formula	functional	remark	log10 k_des(200 °C) in s⁻¹	log10 k_des(300 °C) in s⁻¹	log10 k_des(400 °C) in s⁻¹
CH3CCH adsorbed on Al-terminated Ni2Al3(10-11)	detailed balance with unit sticking on optB88-vdW//rev-vdW-DF2	the same calculation in rev-vdW-DF2 missed its lab check on binding energies	-10.8	-5.9	-2.4
adsorbed Al(CH3CH(CH2)CH3)Cl2 on the Al-terminated (100) facet of NiAl	detailed balance with unit sticking on RPBE//rev-vdW-DF2	the same calculation in rev-vdW-DF2 missed its lab check on binding energies	1.9	4.7	6.6